Sc at the Σ11 (113)[1-10] symmetric tilt grain boundary in fcc Ir (substituting on the most open Ir site, one solute atom per 0.86 nm²) was studied in r2SCAN meta-GGA (remark: this method missed its lab check), where its energy of the segregated solute minus that of the solute on a substitutional site in bulk Ir equals -0.28 eV.